{"compound": "Al2 Cu1", "space_group": "I4/mcm", "system": "randomly distributed substitutional Zn on Al sites, defect-to-lattice-site ratio 24.8:100, corresponding to 37% of the aluminum positions", "method": "DFT-PBEsol", "DOS at E_F [states/(eV atom)]": 0.34}
{"compound": "Co2 Si1", "space_group": "Pnma", "system": "randomly distributed substitutional Co on Si sites, 9% Si-site defects, equivalent to 3.1 in every 100 lattice sites, spins initialized ferromagnetically", "method": "r²SCAN on PBEsol geometries", "remark": "any ferromagnetism of this host is weak, and may not be real; this functional tends to overestimate metals' moments", "DOS at E_F [states/(eV atom)]": 0.55}
{"compound": "a-Ni3Al", "system": "MQ structure, ferromagnetic initial magnetization", "method": "r²SCAN on PBEsol geometries", "remark": "this functional tends to overestimate metals' moments; a learned potential made the glass", "density of states at the Fermi energy N(E_F) [states/(eV atom)]": 0.85, "energy above the Pm-3m crystal [eV/atom]": 0.198}
{"compound": "Co1 Si2", "space_group": "Fm-3m", "system": "randomly distributed substitutional Co on Si sites, 9% Si-site defects, equivalent to 5.8 in every 100 lattice sites, spins initialized ferromagnetically", "method": "DFT-PBEsol", "DOS at E_F [states/(eV atom)]": 0.47}